Computed values

DFT-r2SCAN gives Ti$_{2}$As$_{3}$S [P4mm] an isotropically averaged Drude plasma energy of 3.823 eV, an in-plane Drude plasma frequency of 4.628 eV, a bare c-axis plasma frequency ω$_{p}$,c of 1.012 eV, an orientation-averaged ρλ product of 24.05 10⁻¹⁶ Ω m², a basal-plane ρλ of 16.71 10⁻¹⁶ Ω m² and an out-of-plane (c-axis) ρλ product of 196.4 10⁻¹⁶ Ω m².
PET-OMat-S (machine-learned potential) predicts that PbCdSn2Sb4 [I-4] has a heat of formation of 0.1 eV per atom.